{"compound": "Ta4N5", "space_group": "I4/m", "system": "(001) surface", "method": "the study of adsorption in BEEF-vdW (on RPBE's structures)", "standard deviation of the oxygen adsorption energy over the BEEF-vdW ensemble [eV]": 0.31}